Computed values

* TaNbC2 (space group P-6m2): PET-OMat-S (machine-learned potential) elastic constant C44 59.73 GPa
* W3TeSe5, two-dimensional (2D) nanosheet: HSE06+D3(BJ)-ATM (remark: doubtful: it includes the strain energy of another functional's geometry) energy of mixing from WTe2 and WSe2 as such sheets 7.581 meV/atom
* marcasite-type RuAs2 (space group Pnnm), (100) surface, 13.6 Å film: r²SCAN+rVV10 (remark: doubtful: it includes the strain energy of another functional's geometry) surface energy 2.5 J/m2
* chromium mononitride (space group I4/mmm, No. 139): DFT-LDA lattice constant a 2.844 Å, lattice constant c 4.010 Å
* Cu2Ni(311) surface (space group Fm-3m, No. 225), 11.4 Å slab: r2SCAN meta-GGA work function 4.4 eV
* SnGeSi6 (space group P-42m), neutral Sn-on-Ge antisite, 32-atom cell, from the pure elements: GGA-PBEsol defect formation energy 0.3 eV
* VMnO4 (space group Cmcm, No. 63): DFT-LDA volume 10 Å³/atom
* RuWO4(010) surface (space group Cmmm, No. 65), 10.3 Å slab: GGA-PBEsol mean distance to the nearest neighbour 1.943 Å, distance between the film's outermost nuclei 9.543 Å, shortest distance between two atoms 1.925 Å
* Al6Sb4AsP (space group P2, No. 3), germanium dopant on an antimony site (site 1 of 2), 1/8 substitution: GGA-PBE lattice constant a 5.952 Å, lattice constant b 5.954 Å, lattice constant c 9.563 Å, mean distance from the doped site to its 4 nearest neighbours 2.490 Å, change in volume per atom -1.846 %
* In3Al2As5 (space group Cm), P substituting for As (site 2 of 5), 1 in 15: PBE+D4 substitution energy -0.1 eV
* NbTa4C5, (100) surface slab, film thickness ~9 Å, {211}-oriented with respect to the parent cubic axes, W in place of the outermost Ta: GGA-PBE work function 4.7 eV
* Ir2TiWO8 (space group Immm, No. 71), neutral hydrogen interstitial, 24-atom supercell: PBEsol+U density of states within about 0.4 eV of the Fermi level 0.258 states/eV per atom
* rutile-type silicon dioxide(001) surface, 8.1 Å slab: GGA-PBE ionization energy 6.8 eV; vs lab value: SiO2 (amorphous): ionisation energy 9.4 eV
* titanite (calcium titanium silicate) (space group C2/c, No. 15), neutral calcium vacancy, 32-atom supercell: HSE06 hybrid DFT (remark: doubtful: a missing or small moment may come from starting with too little spin, or none) calculated widest gap near the Fermi level 4.284 eV, calculated gap between filled and empty levels 0.000 eV, net spin moment of the cell 0.000 μB, largest spin moment on one atom 0.004 μB
* Al2NiCo (space group P4/mmm, No. 123), neutral aluminum vacancy, 32 atoms per supercell, pure elements as reference: GGA-PBE defect formation energy 2.8 eV
* Sc2InAl2N5 (space group R-3m), neutral N vacancy (next to 3 Al and 3 Sc), 40-atom cell, from the pure elements: PET-OMat-S (machine-learned potential) defect formation energy 4.0 eV
* Y2LaS3 (space group Immm, No. 71): GGA-PBE density 5.072 g/cm³, mean distance to the nearest neighbour 2.776 Å, lattice constant a 3.969 Å, lattice constant b 5.667 Å, lattice constant c 12.02 Å, mean distance from La to its 6 nearest neighbours 2.888 Å
* Al12Ni2Rh6RuIr3 (space group Fmm2, No. 42): r2SCAN meta-GGA calculated band gap 0.0 eV
* Sn3GeS4Se4, two-dimensional (2D) nanosheet: r2SCAN meta-GGA (remark: doubtful: it includes the strain energy of another functional's geometry) energy of formation -0.4 eV/atom
* Ga2In4Se3S3, two-dimensional (2D) nanosheet: RPBE energy of mixing from In2SeS and Ga2SeS as such sheets 15.80 meV/atom
* MgSc4In2HfO12 (space group C2): GGA-PBE density 4.595 g/cm³, mean distance to the nearest neighbour 2.015 Å, lattice constant a 11.73 Å, lattice constant b 9.225 Å, lattice constant c 5.839 Å, β of the conventional cell 113.1 °
* Al2Rh (space group P4/mmm, No. 123), neutral rhodium vacancy, 24-atom supercell: GGA-PBE density of states within about 0.4 eV of the Fermi level 0.412 states/eV per atom
* MgZn4Te5 (space group R3m), (11-20) surface, 8.8 Å film: GGA-PBE calculated band gap 1.8 eV
* α-platinum(IV) oxide (space group P-3m1, No. 164), two-dimensional (2D) nanosheet, 1-layer-thick film: HSE03 calculated smallest direct gap 3.603 eV
* Zn2SSe (space group P3m1, No. 156), aluminum dopant on a zinc site (next to 1 S and 3 Se), 1/18 substitution: BLYP (remark: doubtful) net spin moment of the cell 0.000 μB, largest spin moment on one atom 0.000 μB
* PtPdSi2 (space group Pmc21), (010) surface, 12.0 Å film: r²SCAN+SOC surface energy 2.1 J/m2
* CoPtNi (space group P4/nmm): GGA-PBEsol largest spin moment on one atom 0.000 μB
* fcc ruthenium metal, neutral native ruthenium interstitial, 36-atom supercell: r2SCAN meta-GGA density of states within about 0.4 eV of the Fermi level 0.948 states/eV per atom
* Re3MoS4Te4 (space group R3m, No. 160), antimony dopant on a tellurium site (next to 3 Re), 1/8 substitution: PET-OMAD-S (machine-learned potential) substitution energy 0.3 eV
* Zn5MgO6 (space group Cm, No. 8): HSEsol calculated widest gap near the Fermi level 2.663 eV, calculated gap between filled and empty levels 2.663 eV
* InGaNAs, (11-20) film, about 8 Å thick (on the ordered crystal's own axes), with P for the outermost As: GGA-PBE calculated smallest direct gap 0.609 eV
* Si2GeSn (space group R3m, No. 160): DFT-LDA density of states within about 0.4 eV of the Fermi level 0.101 states/eV per atom